Computed values

Ni8AuInSn2 in P3m1
functional: WC
computed electronic band gap: 0.00 eV

tetragonal intermetallic Hf₃NbFe₄ in P4/mmm, No. 123
functional: PBEsol+DMFT
computed electronic band gap: 0.00 eV

NbGa in Pnma
functional: HISS
computed electronic band gap: 0.00 eV

monoclinic Cd₆Zn₄Se₂TeS₇ in Pm, No. 6
functional: B3LYP
computed electronic band gap: 1.40 eV

Co3Au2AgPb2 in Amm2
functional: PBEsol
computed electronic band gap: 0.00 eV

Mn5Co6Zn in Cmmm
functional: PBEsol
computed electronic band gap: 0.00 eV

monoclinic SiH₄ in C2/c, No. 15, under 2 GPa
functional: HSE06+D3
computed electronic band gap: 6.50 eV

L12 Pd₃Au in Pm-3m, No. 221
functional: PBEsol
computed electronic band gap: 0.00 eV

orthorhombic intermetallic CoNi₅ in Cmmm, No. 65
functional: r2SCAN
computed electronic band gap: 0.00 eV

trigonal ordered W₀.₅Mo₀.₅Se₃ in P3m1, No. 156
functional: HSE06
computed electronic band gap: 0.00 eV

monoclinic ordered CdS₀.₇₅Se₀.₂₅ in Pm, No. 6, +3% shear, axes [100] and [001]
functional: HSE06
computed electronic band gap: 1.91 eV

Ni2PdAuSn2 in P4/nmm
functional: HSE06
computed electronic band gap: 0.00 eV

tetragonal intermetallic LaZrPd₆ in P4/mmm, No. 123, +1.5% [100] uniaxial strain
functional: AM05
computed electronic band gap: 0.00 eV

monoclinic HfPt₂Se₃Te₃ in Cm, No. 8, in the VPt₂Se₃Te₃ lattice
functional: HSE06
computed electronic band gap: 0.00 eV

trigonal In₅AlP₄Sb₂ in P3m1, No. 156
functional: HSE06
computed electronic band gap: 0.00 eV

trigonal cadmium oxide (CdO) in P3₂21, No. 154, in the HgO lattice
functional: HSE06
remark: doubtful: a control may not isolate what it is meant to, or may not be quite as described
computed electronic band gap: 0.32 eV
expt.: unstrained CdO (rocksalt, Fm-3m): band gap = 0.84 eV (300 K, indirect)